Formula & Symmetry & Case & Method & Remark & Result \\
\hline
single nickel adatom on titanium (0001) subjected to 3% in-plane biaxial compression & - & - & RPBE & the same calculation in r2SCAN+rVV10 missed its lab check on metal adatoms; probably depends on the cell's size; the clean slab's structure differs between functionals & E_ads (vs. isolated atom, negative = bound) -4.431 eV \\
wurtzite gallium mononitride & P6₃mc & Sc_Ga–Nᵢ pair, overall spin moment 2 μB when the defect charge is +1, 1 μB when it is 0 & DD-r2SCAN & such barriers missed their lab check, and real ones can be far lower & Marcus electron-capture barrier, q = +1 0.17 eV; classical barrier for hole capture at charge state 0 (configuration-coordinate diagram) 0.16 eV; Marcus hole-capture barrier, q = 0 0.05 eV \\
rutile germanium(IV) oxide & P4₂/mnm & F_O, defect charge of +1 & PBEsol (partly with r2SCAN force constants) + T-matrix & not checked against measurements; the defect's scattering is probably a little low; a charged defect's resonance can depend on the cell's size & ν_res, lowest resonant scattering frequency of phonons, sharp or broad, from phase shifts 5.9 THz \\
the gas-phase oxidative addition Ir(EtCp) + GeH4 → IrH(EtCp)(GeH3) & - & - & PBE0-D3(BJ)//ωB97X-D3(BJ) & the same calculation in ωB97M-V missed its lab check on transition metals' reaction enthalpies; strong spin-orbit coupling is left out & 298 K reaction enthalpy -309.6 kJ/mol \\
amorphous indium gallium zinc oxide with an atomic ratio of In:Ga:Zn = 1:4:1 & - & Zn atom (bonded to 4 O; to 5 O without the defect; 3.76 Å from the defect) at interstitial H (charge -1; as a hydroxyl; nearest metals In at 2.4 Å, Ga at 2.5 Å, Ga at 2.7 Å, In at 2.8 Å and In at 2.8 Å) & r²SCAN & such values missed their lab check; a learned potential made the glass; metals trap two of the electrons, and in HSE06 such forms are almost never as stable as charge +1; includes a lasting rearrangement of the glass & electric quadrupole interaction constant C_Q(⁶⁷Zn) 13.1 MHz; ηQ 0.42 \\
amorphous In-Ga-Zn oxide (In:Ga:Zn = 3:1:2) & - & O atom (neighbours Ga at 1.85 Å (which has 4 O), Zn at 1.95 Å (5 O), Zn at 2.08 Å (5 O), Zn at 2.43 Å (4 O); 2.82 Å from the defect) at an O vacancy holding two H (charge 0; as two H on metals; the missing O was bonded to 2 In, 1 Ga and 1 Zn; nearest metals In at 2.0 Å, In at 2.2 Å, Ga at 2.3 Å, Zn at 2.8 Å and Ga at 3.3 Å) & HSE06 on r2SCAN geometries & such values missed their lab check; a learned potential made the glass; includes a lasting rearrangement of the glass; the sign means little, as η is near 1 & ¹⁷O C_Q -3.51 MHz; ηQ 0.94 \\
amorphous indium gallium zinc oxide with an atomic ratio of In:Ga:Zn = 1:2:1 & - & O atom (of a hydroxyl; neighbours Ga at 1.89 Å (which has 5 O), Zn at 2.00 Å (4 O); H at 0.976 Å; 0.98 Å from the defect) at interstitial H (charge +1; as a hydroxyl; nearest metals Ga at 2.4 Å, Zn at 2.6 Å, Ga at 2.7 Å, Ga at 3.3 Å and In at 3.4 Å), spectral broadening 1 eV, measured ZnO peak used as the energy calibration standard & r2SCAN with half a core hole & such values missed their lab check; a learned potential made the glass & O K-edge absorption onset at a cross section of 0.25 Mb 534.64 eV; O K-edge XAS centroid (528–548 eV) 539.98 eV; photon energy hν of the single maximum in the O K-edge photoabsorption cross-section 539.0 eV \\
tellurobismuthite (dibismuth tritelluride) & - & Mgᵢ, atoms exchanged with reservoirs of the pure elements & HSE06 & a lower state may be missing; not checked against measurements & defect formation energy at mid-gap -1.11 eV; equilibrium charge state for a mid-gap Fermi level 2 e; E_f(q = +2, EF = E_VBM) -1.97 eV \\
ordered Hf₀.₅Zr₀.₅O₂ & Pc & Si_Hf–V_O pair, O site, 2 Hf + 1 Zr neighbours at a mean 2.11 Å, net moment 0 μB at charge 0 and 1 μB at charge -1, metastable form at charge 0 & HSE06 + one-dimensional multiphonon theory & one vibration describes it poorly; near or past the s-wave limit, so it only shows fast capture; such values missed their lab check badly, and real capture can be far faster & direct multiphonon electron capture cross-section at 300 K, charge state 0 1.4e-13 cm²; direct multiphonon electron capture cross-section at 150 K, charge state 0 2.1e-13 cm²; direct multiphonon electron capture cross-section at 450 K, charge state 0 9.9e-14 cm²; direct multiphonon rate coefficient for electron capture at T = 300 K into the defect with initial charge q = 0 1.2e-06 cm³/s; Eσ for electron capture near 300 K, initial charge state q = 0 -0.02 eV \\
3C-SiC & F-43m & F on C's site, charge +2, 1 unpaired electron, no free-carrier scattering, 1e20 defects/cm³ & HSE06 (partly with r2SCAN force constants) + T-matrix and Boltzmann transport & the same calculation in r2SCAN missed its lab check on dopants that give free carriers; the defect's scattering is probably a little low; leaves out scattering by the defect's spin or reorientation; from a small supercell, whose images affect the defect strongly; rough, as an atom is too loosely held to be harmonic & average phonon-defect scattering rate at 2 THz 5.0 ns⁻¹; average phonon-defect scattering rate at 3 THz 720 ns⁻¹; average phonon-defect scattering rate at 4 THz 27 ns⁻¹; average phonon-defect scattering rate at 6 THz 77 ns⁻¹; average phonon-defect scattering rate at 8 THz 170 ns⁻¹; average phonon-defect scattering rate at 12 THz 84 ns⁻¹ \\
WC & P-6m2 & N trapped at a vacancy of C, N next to 6 W and 2 C & RPBE on rescaled r2SCAN geometries & not checked against measurements & interstitial N–vacancy binding energy without zero-point correction (positive = attractive) 7.07 eV; zero-point-corrected vacancy binding energy E_bind of interstitial N (ZPE from r2SCAN, positive when binding is favorable) 7.13 eV \\
vapour-phase ligand metathesis Ru(CH₂CHCH₂)₂(1,5-C8H12) + Al(CH₃)₃ → Ru(CH₂CHCH₂)(CH₃)(1,5-C8H12) + Al(CH₂CHCH₂)(CH₃)₂ & - & cod: 1,5-cyclooctadiene & transition-state theory with Eckart tunneling on PBE0-D3(BJ)//ωB97X-D3(BJ) & not checked against measurements; part of the path wasn't followed, so the barrier may be higher & log₁₀ of the second-order rate constant (cm³ molecule⁻¹ s⁻¹) in the infinite-pressure limit at 100 °C -31.3; log₁₀ of the second-order rate constant (cm³ molecule⁻¹ s⁻¹) in the infinite-pressure limit at 200 °C -28.1; log₁₀ of the second-order rate constant (cm³ molecule⁻¹ s⁻¹) in the infinite-pressure limit at 300 °C -25.9; log₁₀ of the second-order rate constant (cm³ molecule⁻¹ s⁻¹) in the infinite-pressure limit at 400 °C -24.4 \\
rutile tin(IV) oxide & - & Zn_Sn–Hᵢ pair, ground-state configuration in each charge state & HSE06 & the supercell may bias an open shell's anisotropy; not checked against measurements & slope of the defect formation energy versus biaxial strain in the (001) plane (tensile positive) for charge state 0 -95 meV/%; strain derivative of the defect formation energy for uniaxial stress along [100] (tensile strain positive), charge state 0, minimum over defect orientations -24 meV/%; strain derivative of the defect formation energy for uniaxial stress along [100] (tensile strain positive), charge state 0, maximum over defect orientations -15 meV/% \\
solid Mn(hfac)2(H2O)2 & - & molecular crystal, space group C2/c, 2 formula units per primitive cell, an ordered model of a disordered crystal & PBE0-D4//rev-vdW-DF2 & the same calculation in rev-vdW-DF2 missed its lab check on differences between like compounds & magnitude of the static lattice energy (vibrations neglected) 171.5 kJ/mol; subl. enthalpy (298 K, ΔE_static − 2RT approximation) 166.5 kJ/mol; change in D4 dispersion energy on sublimation (static, gas minus crystal) 106.3 kJ/mol \\
free-standing slab model of the (011) surface of polar orthorhombic Pmn2_1 HfO₂ containing 5 cation layers & - & indexed on a 3.4 × 5.1 × 3.8 Å cell, with 2 × (O replaced by 2 F) on each face per 43 Å² cell, faces named by its polarization as cut & one-shot HSE06 on r2SCAN+rVV10 orbitals and geometries & not checked against measurements; the film left that phase as it relaxed, and what it became depends on the search & slab excess energy over the bulk crystal and isolated HF and H₂O at 0 K, divided by the combined area of both faces -0.456 J m-2; total energy referenced to the monoclinic (P21/c) bulk crystal and isolated HF and H₂O at T = 0 K 12.7 meV per cation \\
*H₂O₂ → *OOH + *H on CH₂CHCH₂*-precovered Ir(111), 2.9 CH₂CHCH₂* nm⁻² & - & surface cell area 1.03 nm² & harmonic transition-state theory on optB88-vdW//rev-vdW-DF2 & the same calculation in rev-vdW-DF2 missed its lab check on clean surfaces' barriers & log10 of the forward rate constant in s⁻¹ at 200 °C 7.5; log10 of the forward rate constant in s⁻¹ at 300 °C 8.2; log10 of the forward rate constant in s⁻¹ at 400 °C 8.8 \\